| compound | space group | system | functional | remark | result |
|---|---|---|---|---|---|
| 3C-SiC | - | substitutional Mg impurity at the Si site (MgSi), 3C polytype, charge -1, spin 1/2, about C3v symmetry, nucleus: Si with 4 C at 1.88 to 1.89 Å, 4.59 Å from the atom with the most spin, mean of 3 alike | r²SCAN on HSE06 geometries | - | Voronoi spin population of the atom 0.005 electrons |
| diamond cubic Si | Fd-3m | S on Si's site next to Se on Si's site, charge +1, spin 1/2, about C3v symmetry, nucleus: Si with 4 Si at 2.35 to 2.37 Å, 3.79 Å from the atom with the most spin, mean of 6 alike | HSE06 | probably depends on the cell's size; sensitive to the k-mesh | Voronoi spin population of the atom 0.009 electrons; s-projected spin magnetization within the atom's PAW sphere 0.001 electrons; p-orbital spin population in the atom's PAW sphere 0.001 electrons; d-orbital spin population in the atom's PAW sphere 0.001 electrons |
| baddeleyite-type HfO2 | - | substitutional La impurity at the Hf site next to a substitutional Ta impurity at the Hf site (LaHf–TaHf), charge +1, spin 1/2, about C1 symmetry, nucleus: Hf with 7 O at 2.02 to 2.49 Å, 2.04 Å from the atom with the most spin | HSE06 | - | Voronoi spin population of the atom -0.014 electrons; s-projected spin magnetization within the atom's PAW sphere -0.001 electrons; p-orbital spin population in the atom's PAW sphere -0.001 electrons; d-orbital spin population in the atom's PAW sphere -0.013 electrons |
| zincblende GaP | - | substitutional Cd impurity at the Ga site next to a H interstitial (Cd_Ga–H_i), charge -1, spin 1/2, about C3v symmetry, nucleus: Cd with 4 P at 2.50 to 2.68 Å, part of the defect, 4.18 Å from the atom with the most spin | r²SCAN on HSE06 geometries | this charge is never the stable one | Voronoi spin population of the atom 0.157 electrons |
| α-Al2O3 | R-3c, #167 | substitutional Re impurity at the Al site (ReAl), charge +1, spin 3/2, about C3 symmetry, nucleus: O with 3 Al at 1.86 to 2.01 Å and 1 Re at 1.98 Å, 1.98 Å from the atom with the most spin, mean of 3 alike | r²SCAN on HSE06 geometries | - | Voronoi spin population of the atom 0.137 electrons |
| HfZrO4 | Pc | Al on Hf's site next to Ta on Hf's site, polar orthorhombic phase, Hf and Zr in alternate (001) planes, charge +1, spin 1/2, about C1 symmetry, nucleus: Hf with 7 O at 2.02 to 2.47 Å, 2.47 Å from the atom with the most spin | PBEsol on HSE06 geometries | - | Voronoi spin population of the atom -0.005 electrons |